Relaxed structures from a DFT study of Ru substituting for Co at the coincidence interface of B20 CoSi(001) with O-terminated α-quartz SiO2(0001)

They can include metastable forms and reference structures, such as a clean host or a free molecule. Learned potentials proposed many of the starting structures, and made any amorphous part.

A periodic cell (Co80O84RuSi116, net moment 21.7 μB), relaxed in r2SCAN with the first 53 atoms held:
281
Lattice="8.7644 0 0 -4.3822 17.5288 0 0.4487 0.4788 22.386" pbc="T T T"
Si 4.961 2.106 0.055
Si 5.24 7.024 0.192
Co 1.742 8.999 0.379
Si 0.798 11.449 0.407
Si 0.875 2.585 0.453
Si -3.545 15.672 0.505
Si 0.904 15.664 0.513
Co 1.72 0.313 0.612
Co 6.08 4.742 0.554
Co 1.71 4.808 0.555
Si 0.775 6.864 0.585
Co 6.117 9.206 0.722
Co 1.696 13.531 0.729
Co 6.09 0.322 0.773
Co -2.66 13.545 0.801
Si -0.496 4.602 1.247
Si 8.269 0.207 1.279
Si -0.508 8.976 1.32
Si 3.877 13.313 1.329
Si 3.868 0.141 1.441
Co 3.057 2.437 1.383
Si 3.843 4.599 1.356
Co -1.408 6.84 1.446
Co 3.075 6.915 1.446
Si 3.875 9.056 1.356
Co -1.292 11.284 1.366
Si -0.504 13.457 1.439
Co 7.423 2.461 1.516
Co 2.893 11.208 1.535
Co -1.381 15.606 1.588
Co 3.031 15.618 1.562
Si 5.923 9.866 20.24
Si 1.779 1.91 20.289
Si 1.935 6.838 20.293
Si 1.665 12.05 20.29
Si -2.712 14.77 20.303
Si 1.408 17.558 20.334
Si 5.902 5.007 20.362
O 5.599 11.293 20.96
O 2.257 5.487 21.055
O 2.32 0.68 21.152
O 5.605 1.396 21.216
O 0.958 2.953 21.24
O -2.026 13.551 21.185
O 5.63 6.295 21.336
O 5.339 15.816 21.296
O 1.158 16.252 21.252
O 1.503 8 21.426
O 6.083 8.739 21.401
O 1.635 10.843 21.438
O 1.351 13.187 21.415
O 6.093 3.86 21.544
Si -2.283 12.115 22.076
Co 0.807 1.562 2.695
Si 1.695 3.797 2.684
Si 6.038 3.773 2.695
Co 0.805 5.932 2.729
Co 5.166 5.91 2.708
Si 6.026 8.149 2.745
Si 1.685 8.174 2.704
Co 0.768 10.278 2.667
Co 5.177 1.581 2.75
Co 5.171 10.334 2.789
Si -2.739 12.511 2.774
Si 1.655 12.56 2.797
Co 5.141 14.696 2.798
Si -2.726 16.945 2.78
Si 1.683 16.937 2.814
Co 0.785 14.714 2.852
Si -1.345 5.952 3.534
Si 3.043 5.975 3.549
Si -1.371 10.348 3.535
Si 3.029 1.588 3.559
Si 7.427 1.589 3.579
Co -0.42 3.722 3.612
Co 3.924 3.706 3.634
Co -0.442 8.111 3.628
Co 3.926 8.105 3.644
Si 3.032 10.345 3.586
Si -1.365 14.732 3.643
Si 3.03 14.739 3.634
Co -0.454 12.467 3.669
Co 3.904 12.481 3.709
Co -0.449 16.879 3.709
Co 3.938 16.887 3.68
Co 1.706 0.286 4.928
Co 6.096 0.283 4.94
Co 1.736 4.633 4.864
Co 6.104 4.632 4.867
Si 0.856 6.779 4.936
Si 5.232 6.764 4.941
Co 6.084 9.019 4.9
Co 1.713 9.054 4.889
Co -2.676 13.414 4.935
Si 0.845 2.405 4.96
Si 5.221 2.402 4.983
Si 0.829 11.164 4.986
Si 5.236 11.168 4.992
Co 1.717 13.402 4.959
Si -3.56 15.558 5.014
Si 0.837 15.568 5.065
Si -0.527 4.601 5.738
Si 8.211 0.217 5.828
Co 2.979 2.442 5.847
Co 7.364 2.469 5.826
Si 3.86 4.593 5.766
Co -1.389 6.83 5.776
Co 2.983 6.835 5.803
Si -0.548 8.987 5.76
Si 3.849 8.964 5.783
Co -1.395 11.211 5.838
Si -0.514 13.359 5.808
Si 3.845 13.374 5.834
Si 3.819 0.216 5.851
Co 2.934 11.242 5.873
Co -1.416 15.638 5.853
Co 2.957 15.625 5.88
Co 0.739 1.547 7.109
Co 5.11 1.51 7.117
Si 1.665 3.754 7.123
Co 0.794 5.91 7.059
Co 5.184 5.913 7.075
Si 6.041 8.14 7.117
Co 0.812 10.239 7.09
Co 5.128 10.287 7.111
Si 6.046 3.723 7.205
Si 1.685 8.125 7.166
Si -2.741 12.522 7.186
Co 0.806 14.686 7.211
Co 5.132 14.699 7.15
Si -2.767 16.918 7.232
Si 1.606 16.948 7.327
Si 1.645 12.487 7.417
Si -1.408 14.627 7.814
Co 3.904 3.753 7.939
Si 3.044 5.968 7.949
Si 7.444 6.005 7.934
Si 7.319 1.549 7.961
Co -0.436 3.759 7.952
Co -0.46 8.1 7.954
Si 2.988 10.296 7.973
Si -1.268 10.398 8.027
Co 3.914 12.464 8.012
Co -0.558 12.552 8.011
Si 2.992 14.715 7.974
Si 3.062 1.616 8.124
Co 3.892 8.085 8.057
Co 3.832 16.941 8.057
Co -0.546 16.79 8.289
Co 1.647 4.714 9.193
Co 6.179 4.732 9.218
Co 6.122 9.056 9.182
Co 1.59 0.304 9.275
Co -2.729 13.394 9.35
Si 5.29 6.809 9.355
Co 1.735 8.941 9.391
Si 0.723 2.42 9.544
Si 0.809 6.823 9.474
Si 5.229 11.121 9.467
Co 0.671 11.152 9.518
Co 1.738 16.024 9.505
Co 1.996 13.436 9.584
Co 5.599 0.737 9.674
Si -2.416 15.683 9.723
Co -0.261 14.512 9.769
Co 7.203 2.661 9.868
Co 4.147 15.207 9.857
Si 4.059 4.709 9.954
Si -0.522 9.105 10.029
Co 2.959 11.1 10.019
Si 7.984 0.335 10.208
Si -0.504 4.744 10.19
Co 2.973 6.68 10.218
Co -1.332 6.987 10.158
Si 4.003 9.04 10.166
Ru 2.961 2.594 10.282
Si -1.045 12.363 10.4
Si -0.857 17.734 10.536
Si 4.083 12.979 10.566
Si 1.991 4.916 11.384
Si 1.647 14.744 11.352
Si 5.821 2.144 11.486
Si 1.639 10.031 11.465
O 4.036 8.065 11.588
O 3.95 17.679 11.832
O 0.27 4.888 11.881
O 7.171 6.727 12.018
O -1.302 12.085 12.013
O 4.39 2.702 12.147
O 0.172 14.892 12.101
O -1.108 17.124 12.076
O 4.34 12.842 12.195
O 0.181 9.964 12.273
O 2.624 14.776 12.66
O 2.532 9.718 12.822
O 6.645 1.873 12.88
O 2.604 4.515 12.851
Si -0.598 5.933 12.943
Si 3.664 8.605 13.099
Si -0.539 11.161 13.105
Si -0.434 16.051 13.089
Si 7.986 0.995 13.172
Si 3.701 13.775 13.341
Si 3.733 3.498 13.417
O 0.452 1.95 13.63
O 0.55 6.826 13.643
O 4.936 9.286 13.785
O 0.543 12.078 13.876
O 0.701 16.831 13.917
O 7.46 4.985 14.045
O 3.084 7.423 14.032
O 4.837 14.694 13.978
O 4.865 4.346 14.149
O -1.499 10.43 14.147
O -1.416 15.299 14.118
O 3.001 2.406 14.338
O 3.221 17.53 14.388
O 3.011 12.845 14.458
Si 1.679 7.062 14.768
Si 1.506 2.052 14.862
Si 6.063 9.656 14.869
Si -2.649 14.665 14.943
Si 6.221 4.577 14.994
Si 1.636 12.258 15.056
Si 1.815 17.095 15.059
O 1.548 0.604 15.546
O -2.384 13.153 15.475
O 1.869 5.726 15.638
O 6.58 8.299 15.578
O 1.227 8.288 15.719
O 1.962 10.834 15.728
O 6.582 3.21 15.759
O 2.096 15.719 15.845
O 1.087 3.201 15.914
O 5.663 0.736 16.045
O 5.912 5.768 16.035
O 5.494 10.677 15.985
O 1.061 13.299 16.156
O -2.985 15.563 16.228
Si 1.482 9.591 16.631
Si 5.874 12.116 16.623
Si 1.431 4.578 16.688
Si 6.121 7.219 16.695
Si 6.003 2.125 16.812
Si -3.017 17.084 16.75
Si 1.477 14.676 16.908
O 4.716 7.696 17.333
O 4.516 12.631 17.327
O 0.101 9.998 17.364
O 4.672 2.719 17.502
O 0.077 5.002 17.462
O 4.33 17.282 17.502
O 0.156 15.33 17.55
O 2.676 4.422 17.699
O 2.63 9.293 17.718
O -1.692 11.936 17.705
O -1.729 17.27 17.697
O 7.265 7.106 17.832
O 7.154 1.877 17.91
O 2.607 14.354 18.021
Si 3.814 8.467 18.425
Si -0.632 10.955 18.435
Si 3.775 3.586 18.534
Si -0.67 16.358 18.495
Si 8.153 0.809 18.602
Si -0.541 6.017 18.558
Si 3.777 13.375 18.552
O 0.694 1.558 19.14
O 0.353 17.435 19.126
O 4.734 9.529 19.228
O 0.468 11.847 19.226
O 4.752 4.63 19.322
O 0.662 6.788 19.28
O 4.906 14.197 19.337
O 3.203 7.409 19.461
O -1.428 10.006 19.477
O 3.058 12.273 19.517
O -1.483 15.426 19.519
O 3.05 2.628 19.58
O 7.311 5.186 19.612
O 2.919 17.566 19.741

A periodic cell (Co80O84RuSi116, net moment 22 μB), relaxed in r2SCAN with the first 53 atoms held:
281
Lattice="8.7644 0 0 -4.3822 17.5288 0 0.4487 0.4788 22.386" pbc="T T T"
Si 4.961 2.106 0.055
Si 5.24 7.024 0.192
Co 1.742 8.999 0.379
Si 0.798 11.449 0.407
Si 0.875 2.585 0.453
Si -3.545 15.672 0.505
Si 0.904 15.664 0.513
Co 1.72 0.313 0.612
Co 6.08 4.742 0.554
Co 1.71 4.808 0.555
Si 0.775 6.864 0.585
Co 6.117 9.206 0.722
Co 1.696 13.531 0.729
Co 6.09 0.322 0.773
Co -2.66 13.545 0.801
Si -0.496 4.602 1.247
Si 8.269 0.207 1.279
Si -0.508 8.976 1.32
Si 3.877 13.313 1.329
Si 3.868 0.141 1.441
Co 3.057 2.437 1.383
Si 3.843 4.599 1.356
Co -1.408 6.84 1.446
Co 3.075 6.915 1.446
Si 3.875 9.056 1.356
Co -1.292 11.284 1.366
Si -0.504 13.457 1.439
Co 7.423 2.461 1.516
Co 2.893 11.208 1.535
Co -1.381 15.606 1.588
Co 3.031 15.618 1.562
Si 5.923 9.866 20.24
Si 1.779 1.91 20.289
Si 1.935 6.838 20.293
Si 1.665 12.05 20.29
Si -2.712 14.77 20.303
Si 1.408 17.558 20.334
Si 5.902 5.007 20.362
O 5.599 11.293 20.96
O 2.257 5.487 21.055
O 2.32 0.68 21.152
O 5.605 1.396 21.216
O 0.958 2.953 21.24
O -2.026 13.551 21.185
O 5.63 6.295 21.336
O 5.339 15.816 21.296
O 1.158 16.252 21.252
O 1.503 8 21.426
O 6.083 8.739 21.401
O 1.635 10.843 21.438
O 1.351 13.187 21.415
O 6.093 3.86 21.544
Si -2.283 12.115 22.076
Co 0.815 1.566 2.695
Co 5.182 1.574 2.746
Si 1.702 3.8 2.691
Si 6.033 3.77 2.683
Co 0.807 5.927 2.727
Co 5.171 5.914 2.716
Si 6.028 8.149 2.747
Si 1.687 8.172 2.706
Co 0.77 10.275 2.668
Co 5.175 10.332 2.79
Si -2.737 12.509 2.774
Si 1.656 12.557 2.796
Co 5.146 14.696 2.796
Si -2.722 16.945 2.776
Si 1.689 16.934 2.809
Co 0.79 14.713 2.85
Si -1.338 5.96 3.534
Si -1.369 10.345 3.537
Si 3.042 1.59 3.555
Si 7.434 1.578 3.566
Co -0.427 3.709 3.64
Co 3.933 3.713 3.625
Si 3.044 5.971 3.551
Co -0.437 8.109 3.634
Co 3.928 8.102 3.646
Si 3.035 10.341 3.584
Si -1.362 14.728 3.641
Si 3.036 14.734 3.63
Co -0.453 12.465 3.669
Co 3.909 12.478 3.708
Co -0.434 16.873 3.713
Co 3.947 16.884 3.679
Co 1.732 0.285 4.924
Co 6.119 0.292 4.944
Co 1.745 4.635 4.879
Co 6.128 4.623 4.854
Si 0.862 6.774 4.941
Si 5.239 6.763 4.947
Co 1.716 9.05 4.892
Co 6.088 9.015 4.905
Co -2.672 13.409 4.938
Si 0.876 2.404 4.954
Si 5.231 2.405 4.961
Si 0.832 11.16 4.983
Si 5.243 11.166 4.99
Co 1.725 13.393 4.954
Si -3.548 15.551 5.014
Si 0.848 15.556 5.062
Si -0.51 4.608 5.746
Si 8.235 0.192 5.831
Co 3.013 2.413 5.843
Co 7.361 2.467 5.819
Si 3.87 4.578 5.771
Co -1.383 6.824 5.793
Co 2.991 6.831 5.806
Si -0.545 8.983 5.766
Si 3.852 8.961 5.783
Co -1.389 11.215 5.845
Si -0.51 13.358 5.81
Si 3.856 13.372 5.83
Co -1.406 15.628 5.842
Si 3.845 0.201 5.857
Co 2.941 11.237 5.867
Co 2.973 15.615 5.87
Co 0.766 1.526 7.076
Co 5.209 1.496 7.084
Si 1.681 3.723 7.095
Co 0.801 5.909 7.072
Co 5.193 5.898 7.08
Si 6.044 8.136 7.121
Co 0.813 10.239 7.093
Co 5.13 10.288 7.107
Si 6.087 3.736 7.223
Si 1.681 8.119 7.173
Si -2.735 12.528 7.193
Co 0.811 14.677 7.193
Co 5.148 14.704 7.16
Si -2.726 16.922 7.235
Si 1.66 16.93 7.337
Si 1.65 12.487 7.39
Si -1.396 14.64 7.825
Co -0.437 3.747 7.925
Si 3.062 5.974 7.939
Si 7.39 1.523 7.979
Co 3.966 3.706 7.965
Si 7.458 5.996 7.968
Co -0.463 8.102 7.967
Si 2.992 10.299 7.966
Si -1.269 10.403 8.024
Co 3.91 12.47 8.002
Co -0.544 12.564 8.036
Si 2.978 14.695 7.957
Si 3.157 1.577 8.066
Co 3.89 8.084 8.061
Co 3.889 16.919 8.102
Co -0.507 16.804 8.24
Co 6.112 9.07 9.177
Co 1.698 0.413 9.26
Ru 1.687 4.635 9.316
Co 6.16 4.739 9.266
Si 5.288 6.832 9.362
Co 1.731 8.955 9.387
Co -2.729 13.397 9.356
Si 0.79 6.864 9.531
Co 0.652 11.146 9.53
Si 5.223 11.132 9.46
Co 1.753 16.011 9.472
Co 5.442 0.857 9.648
Si 0.663 2.383 9.558
Co 1.948 13.402 9.58
Si -2.565 15.73 9.637
Co 7.133 2.675 9.847
Co -0.255 14.535 9.777
Co 4.075 15.078 9.851
Si 4.041 4.731 9.97
Si -0.54 9.126 10.04
Co 2.951 11.096 10.013
Co 3.074 2.442 10.236
Co -1.361 7.023 10.184
Si 4.005 9.062 10.168
Si 3.249 17.691 10.204
Si -0.546 4.745 10.279
Co 2.995 6.739 10.305
Si -1.054 12.367 10.416
Si -0.842 17.614 10.527
Si 4.069 12.938 10.604
Si 1.67 14.782 11.323
Si 5.707 2.16 11.438
Si 1.621 10.062 11.467
Si 1.866 5.197 11.552
O 4.027 8.09 11.598
O 3.812 17.692 11.775
O 4.285 2.857 12.013
O 0.166 5.014 12.003
O -1.319 12.084 12.027
O 7.072 6.853 12.058
O 0.194 14.862 12.096
O -1.138 17.05 12.069
O 4.33 12.819 12.232
O 0.167 9.966 12.282
O 2.641 14.797 12.637
O 2.517 9.75 12.823
O 6.495 1.864 12.853
O 2.51 4.561 12.902
Si -0.736 6.053 13.014
Si 7.862 1.002 13.125
Si 3.622 8.617 13.108
Si -0.571 11.148 13.119
Si -0.453 15.99 13.088
Si 3.68 13.78 13.349
Si 3.64 3.51 13.378
O 0.337 1.946 13.593
O 0.428 6.91 13.738
O 4.882 9.271 13.834
O 0.492 12.06 13.919
O 0.639 16.8 13.943
O 3.004 7.423 14.002
O 4.806 14.692 14.014
O 7.315 5.072 14.076
O -1.54 10.392 14.136
O -1.429 15.213 14.097
O 2.912 2.336 14.196
O 4.768 4.287 14.187
O 3.146 17.531 14.347
O 2.958 12.866 14.457
Si 1.431 2.029 14.797
Si 1.625 7.088 14.801
Si 6.041 9.621 14.888
Si 6.118 4.571 15.027
Si -2.664 14.631 14.951
Si 1.604 12.262 15.074
Si 1.77 17.079 15.06
O 1.486 0.593 15.509
O -2.412 13.116 15.478
O 1.835 5.736 15.64
O 6.556 8.243 15.564
O 1.97 10.848 15.747
O 6.554 3.203 15.751
O 1.238 8.304 15.78
O 2.089 15.711 15.848
O 1.088 3.203 15.853
O 5.509 10.635 16.03
O 5.635 0.723 16.052
O 5.787 5.734 16.093
O 1.035 13.298 16.182
O -2.954 15.553 16.231
Si 5.858 12.093 16.641
Si 1.421 4.561 16.669
Si 6.082 7.194 16.707
Si 1.478 9.622 16.665
Si -3.016 17.081 16.732
Si 5.996 2.11 16.811
Si 1.47 14.677 16.92
O 4.697 7.731 17.339
O 4.494 12.617 17.325
O 0.082 10.031 17.362
O 4.679 2.708 17.518
O 0.074 4.966 17.467
O 4.343 17.26 17.509
O 0.155 15.343 17.559
O 2.675 4.396 17.669
O -1.716 11.954 17.737
O -1.716 17.294 17.661
O 7.25 7.068 17.817
O 2.611 9.336 17.77
O 7.17 1.86 17.884
O 2.605 14.356 18.028
Si 3.8 8.488 18.441
Si -0.645 10.972 18.447
Si 3.774 3.586 18.532
Si -0.678 16.378 18.487
Si 8.16 0.797 18.596
Si -0.54 5.996 18.554
Si 3.773 13.372 18.555
O 0.695 1.553 19.138
O 0.345 17.447 19.131
O 4.727 9.543 19.238
O 0.459 11.858 19.234
O 4.749 4.636 19.318
O 0.665 6.776 19.27
O 4.908 14.188 19.337
O 3.202 7.414 19.465
O -1.426 10.002 19.48
O 3.056 12.269 19.518
O -1.504 15.447 19.505
O 3.046 2.637 19.583
O 7.315 5.176 19.617
O 2.916 17.565 19.734

A slab (Co80O84RuSi116, net moment 17.2 μB), relaxed in r2SCAN with the first 53 atoms held:
281
Lattice="8.7644 0 0 -4.3822 17.5288 0 0 0 35.24" pbc="T T F"
Si 1.779 1.91 15.223
Si 1.935 6.838 15.227
Si 5.923 9.866 15.174
Si 1.665 12.05 15.224
Si -2.712 14.77 15.237
Si 5.79 0.029 15.268
Si 5.902 5.007 15.296
O 5.599 11.293 15.894
O 2.257 5.487 15.989
O 2.32 0.68 16.086
O -2.026 13.551 16.119
O 5.605 1.396 16.151
O 0.958 2.953 16.174
O -3.425 15.816 16.23
O 1.158 16.252 16.186
O 5.63 6.295 16.271
O 6.083 8.739 16.335
O 1.351 13.187 16.349
O 1.503 8 16.36
O 1.635 10.843 16.373
O 6.093 3.86 16.478
Si -2.283 12.115 17.011
Si 5.41 2.585 17.376
Si 5.689 7.503 17.513
Co 2.191 9.478 17.699
Si 1.246 11.928 17.727
Si 1.324 3.064 17.773
Si 1.353 16.142 17.834
Si -3.097 16.15 17.826
Co 2.169 0.791 17.932
Co 6.529 5.221 17.875
Co 2.159 5.287 17.875
Si 1.224 7.343 17.906
Co -2.199 9.685 18.043
Co 2.145 14.01 18.05
Co 6.538 0.801 18.093
Co -2.212 14.024 18.121
Si -0.047 0.686 18.599
Si -0.047 5.081 18.567
Si -0.059 9.455 18.641
Si 4.325 13.792 18.649
Co 3.506 2.916 18.703
Si 4.292 5.077 18.677
Si 4.324 9.534 18.676
Co -0.844 11.763 18.687
Si 4.316 0.619 18.761
Co 7.871 2.94 18.836
Co -0.959 7.318 18.767
Co 3.523 7.393 18.766
Si -0.055 13.936 18.759
Co 3.342 11.687 18.855
Co -0.933 16.084 18.909
Co 3.48 16.097 18.883
O 3.844 3.491 6.537
O -0.761 5.773 6.504
O 3.689 8.127 6.609
O -0.448 11.116 6.556
O -0.414 16.077 6.573
O 7.139 1.267 6.73
O 3.517 12.852 6.78
O 1.088 4.451 7.745
O 6.395 2.263 7.752
O 1.15 9.534 7.783
O 1.085 14.441 7.924
O 2.406 15.055 7.935
O 2.387 5.027 8.039
Si -0.183 5.532 7.992
Si 3.531 3.784 8.1
Si 3.531 8.798 8.07
O 2.456 10.095 8.082
Si -0.073 10.658 8.056
Si 3.467 13.758 8.113
Si -0.099 15.623 8.085
Si 7.649 1.363 8.267
O 4.854 14.47 8.532
O 0.299 1.999 8.614
O 4.867 9.467 8.675
O 0.43 6.811 8.758
O -1.313 9.949 8.801
O -1.334 14.915 8.841
O 2.893 2.531 8.911
O 4.757 4.417 8.935
O 7.414 4.906 8.921
O 0.469 11.814 9.041
O 0.447 16.806 9.043
O 3.004 7.639 9.071
O 7.361 0.179 9.311
O 2.985 12.824 9.344
Si 6.144 9.566 9.647
Si -2.713 14.601 9.602
Si 1.507 2.204 9.671
Si 6.116 4.527 9.795
Si 1.615 7.202 9.771
Si 1.658 12.229 10.036
Si 1.663 17.111 10.048
O 6.435 8.156 10.388
O -2.513 13.23 10.438
O 1.64 0.851 10.521
O 6.431 3.109 10.526
O 1.103 8.467 10.64
O 1.171 3.421 10.679
O -3.09 15.764 10.656
O 1.901 5.984 10.793
O 5.814 10.66 10.798
O 2.121 15.776 10.827
O 5.871 5.643 10.947
O 2.118 10.941 10.9
O 5.528 0.692 11.111
O 1.068 13.344 11.059
Si -2.836 12.092 11.518
Si -2.983 17.127 11.494
Si 1.473 4.68 11.626
Si 6.087 7.116 11.56
Si 1.508 9.652 11.633
Si 5.98 2.115 11.722
Si 1.545 14.668 11.844
O 4.734 7.597 12.312
O 4.553 12.429 12.31
O 0.13 10.049 12.373
O 4.41 17.278 12.365
O 4.734 2.749 12.516
O 0.104 4.94 12.451
O -1.692 17.081 12.462
O 2.693 4.414 12.647
O -1.656 12.008 12.642
O 0.274 15.273 12.62
O 7.238 1.893 12.72
O -1.483 7.053 12.668
O 2.62 9.185 12.699
O 2.72 14.288 12.892
Si 8.181 0.794 13.449
Si 3.84 8.402 13.371
Si -0.637 11.011 13.387
Si -0.649 16.326 13.415
Si 3.78 3.596 13.49
Si -0.538 6.009 13.468
Si 3.833 13.282 13.467
O 0.699 1.521 14.086
O 0.284 17.456 14.11
O 0.655 6.791 14.223
O 4.75 9.492 14.162
O 0.442 11.906 14.204
O 4.721 4.652 14.303
O 4.941 14.137 14.267
O -1.427 10.051 14.434
O 3.053 2.633 14.54
O 3.241 7.379 14.456
O 3.068 12.245 14.478
O -1.494 15.452 14.475
O 7.267 0.054 14.585
O 7.303 5.21 14.551
Co 1.253 2.034 20.022
Si 6.476 4.25 20.006
Si 2.147 4.278 20.015
Co 5.618 6.395 20.033
Si 2.135 8.649 20.029
Co 1.221 10.753 19.994
Co 5.621 2.05 20.084
Co 1.253 6.405 20.055
Si 6.479 8.628 20.068
Co 5.623 10.807 20.117
Si -2.285 12.991 20.101
Si 2.11 13.037 20.117
Co -3.165 15.18 20.122
Si -2.279 17.412 20.115
Si 2.132 17.413 20.126
Co 1.239 15.19 20.17
Si 3.478 2.075 20.883
Si 7.876 2.071 20.899
Co 4.373 4.195 20.946
Si -0.894 6.439 20.858
Si 3.491 6.449 20.876
Si -0.916 10.831 20.864
Si 3.486 10.825 20.916
Si 3.493 15.206 20.949
Co 0.024 4.192 20.961
Co 0.006 8.585 20.965
Co 4.381 8.583 20.976
Co 0.006 12.95 21.004
Co 4.364 12.951 21.037
Si -0.915 15.203 20.976
Co 0.008 17.349 21.047
Co 4.38 17.357 21.028
Co 2.172 0.755 22.249
Co 2.177 5.117 22.213
Co 6.563 5.116 22.181
Co -2.218 9.497 22.226
Co 2.175 9.52 22.212
Co 6.569 0.762 22.265
Si 1.31 2.884 22.293
Si 5.671 2.895 22.284
Si 1.306 7.25 22.267
Si 5.69 7.251 22.276
Si 1.286 11.633 22.312
Si 5.696 11.64 22.34
Co -2.219 13.881 22.283
Co 2.193 13.882 22.282
Si -3.081 16.023 22.346
Si 1.298 16.029 22.368
Co 7.799 2.96 23.145
Si -0.075 5.088 23.081
Si 4.309 5.069 23.092
Co -0.945 7.314 23.127
Co 3.448 7.3 23.131
Si 4.323 9.449 23.123
Si -0.096 9.466 23.097
Si -0.07 0.699 23.152
Si 4.272 0.695 23.175
Co 3.433 2.935 23.167
Co -0.943 11.668 23.172
Co 3.417 11.705 23.189
Si -0.087 13.839 23.152
Si 4.325 13.835 23.175
Co -0.96 16.097 23.216
Co 3.432 16.081 23.203
Co 1.229 2.019 24.443
Co 5.6 2.032 24.399
Co 1.244 6.377 24.405
Co 5.627 6.375 24.411
Si 2.148 8.601 24.437
Co 1.273 10.719 24.416
Si 2.119 4.237 24.495
Si 6.505 4.264 24.522
Si 6.515 8.621 24.509
Co 5.626 10.758 24.475
Co 1.302 15.138 24.469
Co -3.149 15.16 24.49
Si -2.243 12.996 24.583
Si 2.127 12.962 24.614
Si -2.282 17.382 24.604
Si 2.097 17.415 24.564
Si 3.488 2.076 25.348
Si 7.869 2.127 25.292
Co -0.013 4.248 25.329
Co 4.374 4.218 25.346
Si 3.52 6.437 25.312
Si -0.881 6.459 25.306
Co 4.391 8.54 25.34
Co -0.009 8.596 25.288
Co -0.05 12.977 25.292
Si -0.805 15.179 25.324
Si -0.811 10.844 25.426
Si 3.507 10.825 25.357
Co 4.391 12.956 25.413
Si 3.527 15.124 25.391
Co 4.312 17.395 25.356
Co -0.031 17.359 25.453
Co 2.235 9.423 26.541
Co 6.462 1.032 26.618
Co 2.17 5.152 26.581
Co 6.549 5.205 26.613
Si 1.297 7.329 26.626
Co -2.194 9.507 26.62
Co 2.105 0.837 26.661
Co 2.192 16.331 26.713
Co 1.137 11.472 26.844
Co 2.093 13.765 26.793
Si 1.238 2.979 26.888
Si 5.654 7.291 26.944
Si 5.694 11.595 26.944
Ru -2.171 13.986 26.866
Si 5.611 3.087 27.034
Si -0.149 0.876 27.439
Co 4.744 16.07 27.371
Si -1.72 16.367 27.405
Si 4.33 0.8 27.54
Co 3.425 2.994 27.494
Co 7.825 3.03 27.451
Si 4.293 5.161 27.539
Co 3.404 7.299 27.49
Co -0.848 7.356 27.485
Si 4.354 9.433 27.527
Si -0.062 9.51 27.517
Co 3.445 11.574 27.498
Si -0.081 5.107 27.586
Si -0.101 13.152 27.58
Co 0.291 15.438 27.586
Si 4.326 13.663 27.657
Si 2.695 15.254 28.586
Si 1.611 6.348 28.748
Si 1.958 10.348 28.742
